Crystal & Symmetry & Method & Result \\
\hline
orthorhombic Na₂TbMoO₄(PO₄) & Ibca & r²SCAN & hole effective mass along the b axis 11 m_0; hole effective mass along the a axis 13 m_0; m_h* (∥ c) 14 m_0 \\
monoclinic Au₃Zn₂In₂ & C2/m & r²SCAN & bandgap calculated with spin–orbit coupling (SOC) 0.00 eV \\
MgMn4O8 & Imm2 & r2SCAN+U & average volume of magnesium atoms by Bader partitioning 5.4 Å^3; average volume of manganese atoms by Bader partitioning 7.4 Å^3; average volume of oxygen atoms by Bader partitioning 13.6 Å^3 \\
Sr2Pd2Zn3 & C2/m & r²SCAN & unscreened free-electron (Drude) plasma energy 4.32 eV; minimum Drude plasma frequency over polarization directions 3.49 eV; energy of the lowest plasmon mode 7.56 eV; plasmonic figure of merit −ε′/ε″ at 633 nm 1.1; α_s (opaque sample) 34 %; visible light transmission (VLT) through a 10 nm film 47 % \\
trigonal La₂H₂TeS & P3̄m1 & r2SCAN shifted to the HSE06 gap & zero-frequency electronic refractive index 2.71; electronic part of the relative permittivity (ε_el) 7.36; n at 589 nm 2.95; long-wavelength birefringence 0.033; double refraction for 589 nm light 0.041; photon energy hν at the 1 per micron onset of direct absorption 2.55 eV \\
β-K2SO4-type Cs₂ZnCl₄ & - & r2SCAN+rVV10 & K/G 2.07; longitudinal sound velocity v_L 2.78 km s⁻¹; shear-wave speed c_s 1.51 km s⁻¹; average speed of sound 1.68 km s⁻¹; Debye temperature T_D 158 K; glass limit of κ_lat 0.32 W/mK \\
rhombohedral Y₂Rh₃Ge & R3̄m & r²SCAN & theoretical bandgap energy 0.00 eV \\
cubic CaRh₄Bi₁₂ & Im3̄ & r2SCAN+rVV10 & Ca 3d partial density of states at the Fermi level per eV per Ca atom 0.16; Rh 4d partial density of states at the Fermi level per eV per Rh atom 0.55; Bi 6s partial density of states at the Fermi level per eV per Bi atom 0.063; Bi 6p partial density of states at the Fermi level per eV per Bi atom 0.27 \\